{"formula": "a Ga vacancy near the interface of HfO2 on GaN(0001)", "case": "3.5 Å into the GaN from interface 1, the Ga face, (0001), of GaN against HfO2, at a site bonded to 4 N", "xc": "TASK", "remark": "one site in one model; the defect moves or rebonds away from this site; includes a wider rearrangement of the stack; a broken-symmetry spin state; the same calculation in HSE06 missed its lab check", "effective correlation energy U_eff at charge state +1 [eV]": -0.54}
{"formula": "thermal ALD of Pt on Pt(111) from Pt(CH2CHCH2)2, then NH3, then H2", "case": "doses: 10 Pa for 2 s then 100 Pa for 10 s then 100 Pa for 10 s, with 5 s purges", "xc": "a mean-field microkinetic model on rev-vdW-DF2 (worse than guessing on published processes)", "remark": "this model missed its lab check; the precursor already loosens a ligand as it lands; the model has no sink for the precursor's carbon, so any that stays limits growth; the precursor may go on decomposing, so the real window may end far lower; the film may be impure; near this end, growth that counts as self-limited may still rise with the dose", "ALD window start temperature (temperature scan 50 to 400 °C) [°C]": 275}
{"formula": "GaAl3P4", "sg": "P-43m, #215", "case": "Cd dopant on a Ga site (Cd_Ga), ordered phase of the alloy", "xc": "HSE", "remark": "may be too deep; not checked against measurements", "trap level E_t − E_v (-1/0) [eV]": 0.37, "trap depth E_c − E_t (-1/0) [eV]": 1.93}
{"formula": "Te-substituted 2H-MoSe2 (P63/mmc, 6.25% of the Se sublattice, 2.0×10²¹ dopants/cm³)", "case": "layered bulk, periodic dopants (q = 0), undoped r2SCAN+rVV10 cell, w/o SOC", "xc": "TASK on r2SCAN+rVV10 geometries", "remark": "not checked against measurements", "rms electron–impurity matrix element times supercell volume at momentum transfer 1.10 Å⁻¹, 0.03 eV from the band edge [eV Å³]": 9}
{"formula": "bare (111)-oriented iridium surface", "case": "O atom (bonded to 3 Ir of the surface) of the adsorbed product of the step OMe* → O* + CH3* (earlier: OMe is adsorbed alone), adsorbate coverage of 0.98 per nm²", "xc": "RPBE ΔSCF on r2SCAN+rVV10 geometries", "remark": "the product may have lower forms", "O 1s binding energy (referenced to the Fermi level, calibrated to one measured line) [eV]": 530.26}
{"formula": "AlN (P63mc) with O on 1.39% of the N sites (6.7×10²⁰ cm⁻³)", "case": "periodic array of neutral dopants, at the undoped r2SCAN lattice, no spin-orbit coupling", "xc": "TASK on r2SCAN geometries", "remark": "the same calculation in HSE06 missed its lab check; the sampled k-points may miss some valleys", "optical band gap widening (undoped host, same electron concentration, jellium background) [eV]": 0.770, "optical mass m_opt with the donors replaced by host atoms and jellium at the same free-electron count [m₀]": 0.452, "intraband plasma frequency of the pure host at equal electron doping with a homogeneous neutralizing background [eV]": 1.43}
{"formula": "hydroxylated (0001) slab of wurtzite ZnO (bridging OH: 5.6 nm⁻²)", "case": "Cl atom (bonded to Cl) of intact adsorbed Cl2, adsorbate coverage of 0.92 per nm²", "xc": "PBEsol ΔSCF on r2SCAN+rVV10 geometries", "remark": "its lab check passed, but had no case like this; the slab has an unscreened polarization field; partly dissociated, with a bond stretched by over 18%; the slab's own field lowers the top's lines by roughly 0.2 eV against the substrate's; at best metastable, as a reacted form is lower; a bond of the surface opens; less sure, as electrons probably drifted into a level that the hole pulls down", "Cl 2p3/2 BE (vs. E_vac of the adsorbate-free surface, one-point calibration to experiment) [eV]": 201.94}
{"formula": "splitting of CH2CCHCCH* into CH2CCH* and CHC* on the NiAl(100) surface with aluminum as the outermost layer", "xc": "optB88-vdW//rev-vdW-DF2", "remark": "not checked against measurements", "reaction energy with each species adsorbed separately [eV]": -0.23}
{"formula": "SiHI* → SiH* + I* on the Si-terminated Mo5Si3(110) surface", "xc": "r2SCAN+rVV10//rev-vdW-DF2", "remark": "not checked against measurements", "reaction energy with each species adsorbed separately [eV]": -0.71}
{"formula": "a-InGaO (In:Ga = 1:5)", "case": "O atom (neighbours Ga at 1.83 Å (which has 4 O), Ga at 1.84 Å (4 O), In at 2.19 Å (6 O)), sample 6, generated by quenching, no defect introduced, smeared by 1 eV, energy axis anchored to the peak position measured for ZnO", "xc": "r2SCAN with half a core hole", "remark": "such values missed their lab check; a learned potential made the glass", "E_onset (O K-edge, σ = 0.25 Mb) [eV]": 532.71, "centroid energy of the O K-edge absorption spectrum between 528 and 548 eV [eV]": 539.06, "E_peak (O K-edge XAS, peak 1 of 2) [eV]": 537.7, "E_peak (O K-edge XAS, 2nd of 2 peaks) [eV]": 545.1}
{"formula": "rutile GeO2 (P42/mnm) doped with H on 1.04% of the O sites (7.5×10²⁰ cm⁻³)", "case": "periodic dopants in charge state q = 0, undoped lattice parameters from r2SCAN, w/o SOC", "xc": "TASK on r2SCAN geometries", "remark": "the same calculation in HSE06 missed its lab check; the Fermi level is uncertain", "Fermi level with the valence band maximum set to zero [eV]": 4.085, "shift of the absorption edge to higher energy [eV]": 0.864}
{"formula": "Si•(Si₂Ge) dangling bond near the SiO2/Si0.5Ge0.5(001) interface with the Si0.5Ge0.5 held to the Si in-plane lattice", "case": "0.8 Å into the Si0.5Ge0.5 from interface 2, total charge +1, reaction: Si-H + H in a bond of the channel → bare Si + H2", "xc": "HISS", "remark": "one path at one site in one model; the H2 is bound to the site; the reactants have a lower arrangement; the same calculation in HSE06 missed its lab check", "forward reaction barrier [eV]": 0.95, "energy difference between final and initial states, E_f − E_i [eV]": 0.54}
{"formula": "β-Si3N4", "sg": "P63/m, #176", "case": "Mg dopant on a Si site paired with a B dopant on a Si site (Mg_Si–B_Si), charge 0, spin 1/2, about C1 symmetry, nucleus: Si with 4 N at 1.70 to 1.85 Å, 1.85 Å from the atom with the most spin", "xc": "DD-PBE0 on HSE06 geometries", "remark": "the isotropic part lacks core polarization", "A_iso(²⁹Si) [MHz]": 22.7, "anisotropic ²⁹Si hyperfine constant b (A∥ = a + 2b) [MHz]": 0.70}
{"formula": "the reaction SiH2I2* → SiH2I* + I* on Si-terminated C54-TiSi2(111) precovered with 8.8 Si per nm²", "case": "1.36 nm² cell", "xc": "RPBE//rev-vdW-DF2", "remark": "the reactant is unbound in this method, so this means little", "barrier height from the adsorbed reactant to the transition state [eV]": 0.55}
{"formula": "amorphous phase of In-Ga-Zn-O with 5:1:6 cation stoichiometry", "case": "O atom (bonded to 1 In, 1 Ga and 1 Zn; to 1 In, 1 Ga and 2 Zn without the defect; 2.04 Å from the defect) at interstitial H (charge -1; as a hydroxyl; nearest metals Zn at 2.3 Å, In at 2.5 Å, Ga at 2.8 Å, In at 3.0 Å and Zn at 3.2 Å)", "xc": "HSE06 on r2SCAN geometries", "remark": "such values missed their lab check; a learned potential made the glass; it may ionize in a larger cell; metals trap two of the electrons, and in HSE06 such forms are almost never as stable as charge +1; includes a lasting rearrangement of the glass", "¹⁷O quadrupole coupling C_Q (eQV_zz/h) [MHz]": 4.70}
{"formula": "corundum (Al2O3)", "case": "interstitial O paired with an Y dopant on an Al site (O_i–Y_Al), lowest-energy structure taken separately for each charge", "xc": "r²SCAN", "remark": "not checked against measurements", "relaxation volume at charge +1, Fermi level at the top of the valence band [Å^3]": 22.1, "relaxation volume for q = +1, E_F at the CBM [Å^3]": 30.0}
{"formula": "amorphous Ga2O3", "case": "Ga atom (neighbours O at 1.95, 2.01, 2.01, 2.02 and 2.34 Å; H at 1.54 Å; nearest metal Ga at 2.94 Å; 1.54 Å from the defect) at an O vacancy holding one H (charge -1; as H on metal; the missing O was bonded to 3 Ga; nearest metals Ga at 1.7 Å, Ga at 1.7 Å, Ga at 2.0 Å, Ga at 3.3 Å and Ga at 3.3 Å)", "xc": "HSE06 ΔSCF on r2SCAN geometries", "remark": "not checked against measurements; a learned potential made the glass; metals trap two of the electrons; without the cell's charged background, about 0.2 eV higher per unit of positive charge", "ΔBE(Ga 2p) relative to the Ga mean in the defect-free film [eV]": -0.67}
{"formula": "the reaction Rh(C2H4)2(acac)* + O* → Rh(C2H4)2* + CH3C(O)2CHC(CH3)O* on Rh(111) precovered with 7.6 O per nm²", "case": "1.57 nm² cell, acac: acetylacetonate", "xc": "harmonic transition-state theory on rev-vdW-DF2", "remark": "this method missed its lab check on clean surfaces' barriers; the layer has a lower arrangement that the search missed; the barrier may be too high, as the path starts above the reactants' lowest state; the layer rearranges into a higher form than its reference, and a lower one may exist; the search may have missed a lower arrangement of the layer; the barrier may be too low, as DFT didn't follow the whole path; DFT didn't follow the whole path; may be too fast, as any rise to the separated fragments isn't counted", "log10 of the forward rate constant in s⁻¹ at 200 °C, per site at unit coverages": -6.8, "log10 of the forward rate constant in s⁻¹ at 300 °C, per site at unit coverages": -3.5, "log10 of the forward rate constant in s⁻¹ at 400 °C, per site at unit coverages": -1.3}
{"formula": "BN", "sg": "F-43m, #216", "case": "Ag_i diffusion, path: the lowest for long-range travel, charge +1", "xc": "r²SCAN", "remark": "not checked against measurements", "ΔP_min, lowest principal value of the transition-state elastic dipole tensor less the orientational average of the ground-state one (P > 0 for expansion) [eV]": -25.5, "intermediate principal value of the saddle-point elastic dipole tensor relative to the orientation-averaged ground state (positive = expansive) [eV]": 5.5, "maximum eigenvalue of the elastic dipole difference P_saddle − ⟨P_gs⟩, with ⟨ ⟩ the average over orientations (positive = expansive) [eV]": 36.7}
{"formula": "Nb4N3", "sg": "I4/mmm, #139", "case": "vacancy-assisted Hf migration, at a Nb lattice site with a paired Nb vacancy, rich limits bounded by the pure elements or by spontaneously forming vacancies, no competing compounds included", "xc": "RPBE on r2SCAN geometries", "remark": "the same calculation in r2SCAN missed its lab check; diffusion in real samples may be far faster", "activation energy of diffusion with equilibrium vacancies, Nb-rich [eV]": 5.05, "activation energy of diffusion with equilibrium vacancies, N-rich [eV]": 3.68}
{"formula": "polar orthorhombic (Pca21) Hf0.5Zr0.5O2 with Al on 6.25% of the cation sites and Cl on 3.12% of the anion sites", "case": "stress-free, Hf15Zr15Al2O62Cl2 SQS supercell, one configuration", "xc": "HSE", "mean static dielectric constant at fixed strain": 24.2, "static dielectric constant along the long a axis at fixed strain": 18.8, "constant-strain static dielectric constant, b-axis component": 25.8, "ε_c at fixed strain (static, polar axis)": 27.9}
{"formula": "α-cristobalite SiO2(101) surface with 4.9 single silanol groups per nm²", "case": "band of the O-H stretch of weakly hydrogen-bonded OH bonded to Si (the lower in wavenumber of 2 such; one mode per cell) at the reacting site before the step O-HfCl3* + O → O-HfOCl2* + Cl (earlier: HfCl4 binds at O-H and loses Cl as HCl), supercell cross-section 1.6 nm²", "xc": "r2SCAN+rVV10", "remark": "such values missed their lab check in r2SCAN+rVV10; rough for a hydrogen-bonded group", "ν_anh (Morse estimate) [cm-1]": 3509}
{"formula": "vitreous GeSe2", "case": "reaction Ge-Se + NH3 → Ge-NH2 + H-Se of one molecule with one Ge-Se bond, transition structure for scission of a representative 2.38 Å bond in a 80° Ge–Se–Ge bridge, target Ge bound to 4 Se, departing Se to 2 Ge", "xc": "r2SCAN+rVV10", "remark": "a learned potential made the glass; a higher saddle may lie on the way", "partial-Hessian imaginary frequency (remaining host atoms fixed) [cm-1]": 194, "leaving-group distance d(Ge–Se_lg) at the attacked Ge [Å]": 3.67, "distance from the molecule-derived N to the attacked Ge site [Å]": 1.84, "distance between the attacking molecule's nitrogen and the transferring hydrogen [Å]": 2.26, "distance between the leaving-group selenium and the transferring hydrogen [Å]": 1.48}
{"formula": "monoclinic HfO2", "sg": "P21/c", "case": "Mg on Hf's site next to Sc on Hf's site, charge 0, spin 1/2, about C1 symmetry, nucleus: O with 2 Hf at 2.01 to 2.09 Å and 1 Sc at 2.10 Å, 2.56 Å from the atom with the most spin", "xc": "DD-PBE0 on HSE06 geometries", "isotropic hyperfine interaction with the oxygen-17 nucleus [MHz]": -10.8, "anisotropic part b of the ¹⁷O hyperfine interaction (A∥ = a_iso + 2b) [MHz]": -9.13, "e²qQ/h for ¹⁷O [MHz]": 0.68, "atomic spin population (Voronoi partitioning) [electrons]": 0.052}
{"formula": "a-GaZnO (Ga:Zn = 2:1)", "case": "O atom (neighbours Ga at 1.85 Å (which has 4 O), Ga at 1.94 Å (5 O), Ga at 1.99 Å (4 O), Ga at 2.25 Å (5 O)), sample 4, generated by quenching, no defect introduced, smeared by 1 eV, energy axis anchored to the peak position measured for ZnO", "xc": "r2SCAN with half a core hole", "remark": "such values missed their lab check; a learned potential made the glass", "E_onset (O K-edge, σ = 0.25 Mb) [eV]": 533.08, "centroid energy of the O K-edge absorption spectrum between 528 and 548 eV [eV]": 539.49, "E_peak (O K-edge XAS, peak 1 of 4) [eV]": 535.1, "E_peak (O K-edge XAS, 2nd of 4 peaks) [eV]": 538.1, "position of the 3rd of 4 oxygen K-edge X-ray absorption peaks [eV]": 539.8, "energy position of peak 4 of 4 in the O K-edge X-ray absorption near-edge structure [eV]": 545.0}
{"formula": "homogeneous gas-phase ligand metathesis Pt(CH3)2(CO)2 + SiH3N(CH3)2 → Pt(N(CH3)2)(CH3)(CO)2 + SiH3CH3", "xc": "r2SCAN-D4//ωB97X-D3(BJ)", "remark": "not checked against measurements", "enthalpic barrier at 298 K from infinitely separated reactants along the singlet reaction path [kJ mol⁻¹]": 172.4}
{"formula": "Zr", "sg": "P63/mmc", "case": "Sb on Zr's site", "xc": "optB86b-vdW on r2SCAN geometries", "remark": "not checked against measurements", "heat of solution of Sb from bulk antimony [eV]": -1.47}
{"formula": "bare TiN(100)", "case": "Al atom (in C4H10Al; bonded to 2 C, and to N and Ti of the surface) of the adsorbed product of the step AlEt3 → AlEt2* + Et*, coverage 0.86 per nm²", "xc": "RPBE ΔSCF on r2SCAN+rVV10 geometries", "remark": "not checked against measurements; the product may have lower forms", "core-level Al 2p3/2 binding-energy shift (relative to Al bonded to 3 C in gaseous AlEt3, after adding the adsorbate-free surface's work function) [eV]": -3.73}
{"formula": "diamond-cubic Ge", "sg": "Fd-3m", "case": "C on Ge's site next to N on Ge's site, at the measured lattice, charge -1, C3v symmetry, local vibrational mode: the highest of 3, 2-fold degenerate", "xc": "r²SCAN", "remark": "a nearby empty level may soften the modes too much; the cell may be too small", "ω_harm [cm-1]": 667, "harmonic vibrational frequency (64-site supercell, single k-point) [cm-1]": 699, "harmonic LVM frequency (defect carbon as ¹³C instead of ¹²C) [cm-1]": 642}
{"formula": "hydroxylated h-La2O3(0001) with 10.0 OH nm⁻²", "case": "surface O atom (bonded to H and 3 La; donating an H bond to O; 0.8 Å below the adsorbate-free surface's top heavy atom) beside reacted HCOOH (split into CHO2 (on La) and H (on O)), adsorbate coverage of 0.83 per nm²", "xc": "PBEsol ΔSCF on r2SCAN+rVV10 geometries", "remark": "its lab check passed, but had no case like this; one of several forms of this termination; the surface is metastable, as it has a lower form; other products may be lower; a little less sure, as it converged slowly", "O 1s BE (vs. E_vac of the adsorbate-free surface, one-point calibration to experiment) [eV]": 533.91}
{"formula": "dissociation of adsorbed cyclo[C(CH3)(SiH3)CHCHCHCH] into adsorbed cyclo[C(CH3)(SiH2)CHCHCHCH] and adsorbed H on the Si-terminated (210) surface of HfSi (cell axes ordered b < c < a)", "xc": "rev-vdW-DF2", "remark": "not checked against measurements", "reaction energy with each species adsorbed separately [eV]": 0.07}
{"formula": "perovskite (SrHfO3)_8 cell with Zn occupying 1 and Nb occupying 2 of the Hf positions", "case": "energetically most favorable arrangement found, stress-free cell (P-1)", "xc": "GGA-PBEsol", "remark": "not checked against measurements", "lowest Γ-point optical phonon frequency (40-atom cell, no LO-TO splitting) [cm-1]": 63, "frequency of the hardest optical Γ mode in the 40-atom cell with no LO-TO correction [cm-1]": 816}